Computed values

AM05 predicts that a neutral Te-on-Ge antisite in CoGeTe in Pbca (24-atom cell) (remark: doubtful) has a cell spin magnetic moment of 0.333 μB and a maximum local spin moment of 0.101 μB.

r²SCAN gives Ni substituting for Ge in chalcopyrite ZnGeAs2 in I-42d (1 in 8) (remark: doubtful) a substitution energy of 1.22 eV.

HSEsol predicts that ZrV$_{3}$Mo$_{2}$N$_{6}$ in P3m1 has an average DOS within approximately ±0.4 eV of the Fermi level of 0.351 states/eV per atom.

HSE12s predicts that the (001) surface of Au3Ag7 in C2/m (14.3 Å film) has an E$_{vac}$ − E$_{F}$ of 4.31 eV.